Computed values

Formula	Case	Method	Remark	Al 2p3/2 core-level shift with respect to the substrate line [eV]
AlN(0001), with three F for every four top Al atoms	surface Al atom (bonded to 3 N, and to C of the adsorbate; 1.7 Å below the adsorbate-free surface's top heavy atom; Al-N 1.88 Å, Al-adsorbate C 2.13 Å) beside intact adsorbed GaMe3, coverage 1.00 per nm²	PBEsol ΔSCF on r2SCAN+rVV10 geometries	its lab check passed, but had no case like this; the slab has an unscreened polarization field; the slab's own field lowers the top's lines by roughly 0.55 eV against the substrate's; at best metastable, as a reacted form is lower; a bond of the surface opens	0.32